| formula | space group | case | method | remark | migration energy in the (001) plane [eV] | upper bound on the migration barrier for three-dimensional diffusion [eV] | E_saddle,max (solute hops) − E_min (solute–vacancy pair) [eV] |
|---|---|---|---|---|---|---|---|
| MoP | P-6m2 | Be migration by the vacancy mechanism, on Mo's site, paired with a vacancy of Mo | optB86b-vdW on r2SCAN geometries | not checked against measurements; a structure wasn't relaxed in its final electronic state; an upper bound; activation energies built on it missed their lab check | 3.87 | 4.16 | 2.96 |